DFT results

Q: What does r2SCAN molecular dynamics give for one impact of a neutral 50 eV Xe atom on Cl-terminated Si(100)-(2×1) (one Cl per dimer atom) (incident along the normal, aimed at a point 0.1 Å from the highest Si atom, on a line that passes 0.75 Å from Cl 1.9 Å above the top and 0.10 Å from Si at the top, slab at 0 K, depths below the host's highest atom, negative above it) (remark: one trajectory, not a mean)?
A: The depth of the projectile (at 55.3 fs) is -2.01 Å, the depth of the projectile (at 182.7 fs) is 1.62 Å, the depth of the projectile (at 365.7 fs) is 0.29 Å, the depth of the projectile (at 560.7 fs) is -2.39 Å and the depth of the projectile (at 812.7 fs) is -5.81 Å.